Computed values

We ran r2SCAN meta-GGA on the 119Sn Mössbauer parameters of CuSn6Sr2 (Amm2) and found that its mean isomer shift against CaSnO3 or SnO2 is 2.19 mm/s.
When C17H11N5O2 (P-1) is calculated with r2SCAN+rVV10, the mean Bader charge (C) is 0.16 e, the mean Bader charge (H) is 0.10 e, the mean Bader charge (O) is -0.51 e and the mean Bader charge (N) is -0.55 e.
When RbCdNiCl6 (C2) is calculated with r2SCAN+U+rVV10, the field gradient Vzz (Ni) is -1.71 ×10²¹ V/m², the field gradient's asymmetry (Ni) is 0.11, the quadrupole coupling size (Ni) is 6.71 MHz and the highest NQR line (Ni) is 3.36 MHz.
When H2PSe2Tl (C2/m) is calculated with r2SCAN+rVV10, the volume is 21.3 Å³/atom.
When BCoHO9P2Pb (P-1) is calculated with r2SCAN+U shifted to the HSE06 gap, the refractive index at long wavelengths is 1.75, the electronic permittivity is 3.08, the refractive index at 589 nm is 1.78, the birefringence at long wavelengths is 0.023, the birefringence at 589 nm is 0.024 and the Abbe number is 51.
When CaPt4Sc3 (P4/mmm) is calculated with r2SCAN meta-GGA, the colour CIELAB (L*) is 80, the colour CIELAB (a*) is -4, the colour CIELAB (b*) is 25 and the colour CIELAB (C*) is 25.
When Ba2CuO6Os (I4/mmm) is calculated with r2SCAN+U, the states at the Fermi level is 0.58 per eV per atom.
When Ra3CaF8 (I4/mmm) is calculated with r2SCAN + SOC, the valence spin splitting is 0.00 meV, the valence spin splitting coefficient α is 0.00 eV Å, the conduction spin splitting is 0.00 meV and the conduction spin splitting coefficient α is 0.00 eV Å.
When Zr6O (P-31c) is calculated with r2SCAN meta-GGA, the nearest neighbours (Zr–O) is 2.28 Å.
When AuBa2Pt3Sb4 (P-4m2) is calculated with r2SCAN+rVV10, the reflectance (450 nm) is 43 %, the reflectance (550 nm) is 44 %, the reflectance (633 nm) is 48 % and the reflectance (650 nm) is 50 %.
When C16H18Cu4I4N6 (P-1) is calculated with HSE06 hybrid DFT, the calculated least direct gap is 1.88 eV, the calculated band gap with spin-orbit coupling is 1.74 eV and the calculated least direct gap with spin-orbit coupling is 1.78 eV.
When Ni2PdSb (Pmmn) is calculated with r2SCAN meta-GGA, the resistivity times mean free path along worst axis is 9.46 ×10⁻¹⁶ Ω m².
When Cu3Ge4PdY2 (P-4m2) is calculated with r2SCAN meta-GGA, the interband ε2 (0.5 eV) is 62, the interband ε2 (0.75 eV) is 48, the interband ε2 (1 eV) is 30, the interband ε2 (1.25 eV) is 23, the interband ε2 (1.5 eV) is 18 and the interband ε2 (2 eV) is 16.
When Ag2In3NiY3 (P-62m) is calculated with r2SCAN meta-GGA, the interband ε2 (3 eV) is 14 and the interband ε2 (5 eV) is 6.5.
When La(CO3)F (P-62m) is calculated with r2SCAN meta-GGA, the electrons per atom (filled shells, O 2p) is 4.7, the band centre from the valence band top (filled shells, O 2p) is -3.02 eV, the electrons per atom (filled shells, F 2p) is 5.4 and the band centre from the valence band top (filled shells, F 2p) is -3.82 eV.
When Y4Pd3Al (Pmm2) is calculated with r2SCAN meta-GGA, the interband ε2 (0.5 eV) is 72, the interband ε2 (0.75 eV) is 54, the interband ε2 (1 eV) is 39, the interband ε2 (1.25 eV) is 29, the interband ε2 (1.5 eV) is 23 and the interband ε2 (2 eV) is 14.
We ran r2SCAN meta-GGA on Ir3MnSc2Si4 (P-4m2) and found that its states at Fermi level with spin-orbit coupling is 0.54 per eV per atom and its cohesive energy with spin-orbit coupling is 5.81 eV/atom.
When BiCScY2 (P4/mmm) is calculated with r2SCAN meta-GGA, the unscreened plasma energy of free electrons is 3.55 eV, the lowest plasmon is 14.89 eV, the sunlight absorbed by an opaque piece is 52 %, the daylight through a 10 nm film is 48 %, the width of hyperbolic range is 0.00 eV and the mean interband ε2 from 800 to 2500 nm is 18.
When Cu4Mg5Ni (P4/mmm) is calculated with r2SCAN meta-GGA, the resistivity times mean free path along worst axis is 10.2 ×10⁻¹⁶ Ω m² and the spin polarisation of current is 14 %.
We ran r2SCAN+rVV10 on C9H16N2O3 (P-1) and found that its electron density of states mass is 5.0 m_e, its effective density of conduction states at 300 K is 2.8e+20 per cm³, its distance to the next conduction band is 0.14 eV, its hole mass is 8.7 m_e, its hole density of states mass is 8.9 m_e and its effective density of valence states at 300 K is 6.7e+20 per cm³.
We ran r2SCAN + SOC on Ag2S3Zr (C2/m) and found that its valence spin splitting is 0.00 meV, its valence spin splitting coefficient α is 0.00 eV Å, its conduction spin splitting is 0.00 meV and its conduction spin splitting coefficient α is 0.00 eV Å.
When CeGdSe4S2 (Amm2) is calculated with r2SCAN+rVV10, the energy of formation is -1.49 eV/atom.
When AsLa4S2Se (P2/m) is calculated with r2SCAN+rVV10, the reflectance (450 nm) is 24 %, the reflectance (550 nm) is 15 %, the reflectance (633 nm) is 9 % and the reflectance (650 nm) is 12 %.
When Rh3Pt5 (I-4m2) is calculated with r2SCAN meta-GGA, the net moment is 0.43 μB/atom.
When C17H20O3 (P-1) is calculated with r2SCAN+rVV10, the hole mass (at 5° from [011]) is 29 m_e.
We ran r2SCAN meta-GGA on Fe2La3 (C2/m) and found that its mean Bader basin volume (La) is 30.1 Å³ and its mean Bader basin volume (Fe) is 24.8 Å³.
When calcium hafnate (R-3c) is calculated with HSE06 hybrid DFT, the calculated band gap is 5.86 eV.
When AsFe2MgO4 (C2/c) is calculated with r2SCAN+U, the largest spin moment within a sphere is 3.35 μB, the mean spin splitting in the top 1 eV of filled states is 0.015 eV, the mean spin splitting in the bottom 1 eV of empty states is 0.037 eV and the best other order less best altermagnet is -0.7 meV per magnetic atom.
We ran r2SCAN meta-GGA on Hf4Ru5Ta (P4/mmm) and found that its nearest neighbours (Ta–Ru) is 2.74 Å and its nearest neighbours (Hf–Ru) is 2.78 Å.
We ran HSE06 hybrid DFT on C5H5BBrF4N (C2/c) and found that its calculated least direct gap is 4.88 eV and its calculated band gap with spin-orbit coupling is 4.76 eV.
When Zr6TiSb2 (P-62m) is calculated with r2SCAN meta-GGA, the interband ε2 (0.5 eV) is 62, the interband ε2 (0.75 eV) is 59, the interband ε2 (1 eV) is 47, the interband ε2 (1.25 eV) is 32, the interband ε2 (1.5 eV) is 32 and the interband ε2 (2 eV) is 23.
When Au2MgMn (P4/mmm) is calculated with r2SCAN meta-GGA, the sizes of spin moments (with spin-orbit coupling, Mn) is 4.22 μB and the net spin moment (with spin-orbit coupling) is 4.37 μB per formula unit.